Q: What does rev-vdW-DF2 give for atomic I adsorbed on Ru(0001) precovered with 2.9 tmm per nm² (1.02 nm² cell, tmm: trimethylenemethane) (remark: this method missed its lab check on clean surfaces)?
A: The energy of adsorption (negative = exothermic) is -3.13 eV and the adsorption energy difference from the bare surface (positive if weaker) is 0.57 eV.